Computed values

PBEsol predicts that F<sub>O</sub> in O<sub>2</sub>RbYb (space group R-3m) (substitution level 1/14) has an energy of substitution of -2.00 eV.
r²SCAN+SOC predicts that Na substituting for La in T′-La2CuO4 (space group I4/mmm) (1 in 10) (remark: doubtful: it includes the strain energy of another functional's geometry) has an energy of substitution of 9.12 eV.
LDA predicts that Ti<sub>V</sub> in CoTa<sub>2</sub>V<sub>3</sub> (space group R-3m) (substitution level 1/12) (remark: doubtful: it includes the strain energy of another functional's geometry) has an energy of substitution of 0.15 eV.
PET-OMAD-S (machine-learned potential) predicts that Se<sub>P</sub> in Ba<sub>2</sub>P<sub>2</sub>Sc (space group C2/c) (substitution level 1/12) has an energy of substitution of -0.54 eV.
PET-OMat-S (machine-learned potential) predicts that Te substituting for Zr in ZrS3 (space group P21/m) (1 in 8) (remark: doubtful: it includes the strain energy of another functional's geometry) has an energy of substitution of 5.87 eV.
PBEsol gives Ca substituting for K (9-fold site) in KInBr3 (space group P-3) (1 in 8) an energy of substitution of -0.29 eV.
MS-PBEl predicts that Ti<sub>Y</sub> in OSc<sub>6</sub>Y<sub>2</sub> (space group Fm-3m) (substitution level 1/8) (remark: doubtful: it includes the strain energy of another functional's geometry) has an energy of substitution of 0.28 eV.
vdW-DF3-opt2 predicts that I<sub>Te</sub> in ordered ScTe<sub>0.5</sub>Se<sub>0.5</sub> (space group R3m) (substitution level 1/7) (remark: doubtful: it includes the strain energy of another functional's geometry) has an energy of substitution of 0.71 eV.